Computed values

DFT (LDA) predicts that a two-dimensional structure of ScBi$_3$S$_2$Se$_2$Te$_2$ has an average nearest-neighbour interatomic distance of 2.766 Å, a thickness t measured between outermost atomic centres of 6.732 Å, a cell parameter a of 4.007 Å, a cell parameter along the b axis of 7.028 Å, an average nearest-neighbor distance around Bi (CN = 6) of 2.934 Å and an average nearest-neighbor distance around Sc (CN = 6) of 2.673 Å.
DFT-PBEsol gives the (11$\bar{2}$0) surface plane of trigonal AlYO$_3$ (P3m1) (5.0 Å film) an average nearest-neighbour interatomic distance of 1.844 Å, a slab thickness d between the centres of the outermost atoms of 5.205 Å and a separation of the closest pair of atoms of 1.696 Å.
DFT-PBE gives the (11-20) surface of MnBi (P63/mmc) (4.3 Å film) an average nearest-neighbour interatomic distance of 2.757 Å, a slab thickness d between the centres of the outermost atoms of 2.880 Å and a separation of the closest pair of atoms of 2.757 Å.
DFT-PBE gives the (11$\bar{2}$0) surface plane of hexagonal FeNi (P$\bar{6}$m2) (6.3 Å film) an average nearest-neighbour interatomic distance of 2.442 Å, a slab thickness d between the centres of the outermost atoms of 4.963 Å and a separation of the closest pair of atoms of 2.431 Å.
DFT-PBEsol predicts that the (110) surface plane of tetragonal NiCuAl$_2$ (P4/mmm) (8.2 Å film) has an average nearest-neighbour interatomic distance of 2.463 Å, a slab thickness d between the centres of the outermost atoms of 6.312 Å and a separation of the closest pair of atoms of 2.384 Å.
DFT-PBE predicts that the (010) surface of TiNbGe4 (Amm2) (3.7 Å film) has an average nearest-neighbour interatomic distance of 2.620 Å, a slab thickness d between the centres of the outermost atoms of 3.576 Å and a separation of the closest pair of atoms of 2.548 Å.
DFT-PBEsol predicts that a (100) film of SnSb (about 15 Å thick, with Si for the outermost Sn) has an average nearest-neighbour interatomic distance of 2.885 Å, a thickness t measured between outermost atomic centres of 11.70 Å and a distance from a substituted site to the nearest host atom in the film of 2.725 Å.
DFT-PBEsol predicts that the (11$\bar{2}$0) surface plane of trigonal MnSiSb$_2$ (P3m1) (8.1 Å film) has an average nearest-neighbour interatomic distance of 2.539 Å, a slab thickness d between the centres of the outermost atoms of 6.231 Å and a separation of the closest pair of atoms of 2.403 Å.
DFT-r2SCAN gives the (010) surface plane of monoclinic ordered Hf$_{0.5}$Ti$_{0.5}$Se$_2$ (P2$_1$/m) (7.7 Å film) an average nearest-neighbour interatomic distance of 2.455 Å, a slab thickness d between the centres of the outermost atoms of 7.482 Å and a separation of the closest pair of atoms of 2.335 Å.
DFT-r2SCAN gives the (0001) surface plane of ω-zirconium (P6/mmm) (5.2 Å film) an average nearest-neighbour interatomic distance of 2.895 Å, a slab thickness d between the centres of the outermost atoms of 2.811 Å and a separation of the closest pair of atoms of 2.811 Å.
DFT-PBEsol predicts that the (110) surface plane of tetragonal CuScSe$_2$ (I$\bar{4}$2d) (6.0 Å film) has an average nearest-neighbour interatomic distance of 2.377 Å, a slab thickness d between the centres of the outermost atoms of 4.187 Å and a separation of the closest pair of atoms of 2.278 Å.
DFT-PBE predicts that the (110) surface of WGeSi (I4mm) (7.0 Å film) has an average nearest-neighbour interatomic distance of 2.552 Å, a slab thickness d between the centres of the outermost atoms of 5.125 Å and a separation of the closest pair of atoms of 2.498 Å.
PBE+D3(BJ) predicts that a two-dimensional structure of rhombohedral ordered AlSe$_{0.5}$S$_{0.5}$ (R3m) (2 layers) has an average nearest-neighbour interatomic distance of 2.385 Å, a thickness t measured between outermost atomic centres of 12.83 Å and an average interlayer spacing of 8.005 Å.
DFT-PBE gives a two-dimensional structure of Bi$_2$Sb$_2$As$_2$Se$_2$Te$_7$ an average nearest-neighbour interatomic distance of 2.907 Å, a thickness t measured between outermost atomic centres of 7.404 Å, a cell parameter a of 4.209 Å, a cell parameter along the b axis of 22.01 Å, an average nearest-neighbor distance around Sb (CN = 6) of 3.035 Å and an average nearest-neighbor distance around As (CN = 6) of 2.945 Å.
DFT-PBE gives the (010) surface plane of orthorhombic HfZr$_2$N$_3$ (Pmmn) (9.2 Å film) an average nearest-neighbour interatomic distance of 2.207 Å, a slab thickness d between the centres of the outermost atoms of 7.045 Å and a separation of the closest pair of atoms of 2.113 Å.
DFT-r2SCAN predicts that the (11-20) surface of WC-type NbN (P-6m2) (8.8 Å film) has an average nearest-neighbour interatomic distance of 2.155 Å, a slab thickness d between the centres of the outermost atoms of 7.203 Å and a separation of the closest pair of atoms of 2.054 Å.
DFT-PBE gives a (100) film of TiO2 (about 14 Å thick, with S for the outermost O) an average nearest-neighbour interatomic distance of 1.958 Å, a thickness t measured between outermost atomic centres of 14.69 Å and a distance from a substituted site to the nearest host atom in the film of 2.313 Å.
DFT-PBE gives the (100) surface plane of tetragonal LuCoMnSi$_2$ (I$\bar{4}$m2) (5.8 Å film) an average nearest-neighbour interatomic distance of 2.415 Å, a slab thickness d between the centres of the outermost atoms of 4.090 Å and a separation of the closest pair of atoms of 2.210 Å.
DFT-PBEsol gives a (100) thin film of LaMnAs (about 8 Å thick (on the ordered crystal's own axes), with Y for the outermost La) an average nearest-neighbour interatomic distance of 2.502 Å, a thickness t measured between outermost atomic centres of 6.021 Å and a distance from a substituted site to the nearest host atom in the film of 2.799 Å.
DFT-PBEsol predicts that a (11$\bar{2}$0) thin film of PdAu (about 8 Å thick, with Cu for the outermost Au) has an average nearest-neighbour interatomic distance of 2.583 Å.
DFT-PBEsol gives the (010) surface plane of monoclinic ordered ZnS$_{0.75}$Se$_{0.25}$ (Cm) (9.6 Å film) an average nearest-neighbour interatomic distance of 2.296 Å, a slab thickness d between the centres of the outermost atoms of 8.251 Å and a separation of the closest pair of atoms of 2.230 Å.
DFT-PBE gives the (10$\bar{1}$0) surface plane of rhombohedral Zr$_2$CN (R$\bar{3}$m) (3.8 Å film) an average nearest-neighbour interatomic distance of 2.140 Å, a slab thickness d between the centres of the outermost atoms of 2.352 Å and a separation of the closest pair of atoms of 2.106 Å.
DFT-PBEsol predicts that a (001) thin film of tantalum disilicide (about 8 Å thick, with Al for the outermost Si) has an average nearest-neighbour interatomic distance of 2.671 Å, a thickness t measured between outermost atomic centres of 6.814 Å and a distance from a substituted site to the nearest host atom in the film of 2.701 Å.
DFT-PBEsol predicts that a (100) film of MgZn2Te3 (about 11 Å thick ({110} on the underlying cubic axes), with O for the outermost Te) has an average nearest-neighbour interatomic distance of 2.187 Å, a thickness t measured between outermost atomic centres of 6.881 Å and a distance from a substituted site to the nearest host atom in the film of 1.832 Å.